Au2BiSb2 [R-3m]; r²SCAN+rVV10; electrons per atom (filled shells, Au 5d) 9.6; band centre from the Fermi level (filled shells, Au 5d) -5.02 eV; electrons per atom (filled shells, Bi 6s) 2.0; band centre from the Fermi level (filled shells, Bi 6s) -11.02 eV; electrons per atom (filled shells, Bi 6p) 3.1; band centre from the Fermi level (filled shells, Bi 6p) -3.28 eV
tetragonal ZrTi$_2$Pt$_4$Sb$_4$ [I$\bar{4}$2m]; r²SCAN shifted to the HSE06 gap; refractive index at 589 nm (across c) 5.36; refractive index at 589 nm (along c) 5.29
hexagonal LaPtSi [P$\bar{6}$m2]; r2SCAN meta-GGA; resistivity times mean free path along worst axis 40.0 ×10⁻¹⁶ Ω m²
tetragonal Hf$_2$CrIn [P4/mmm]; r2SCAN meta-GGA; interband ε2 (3 eV) 25; interband ε2 (5 eV) 11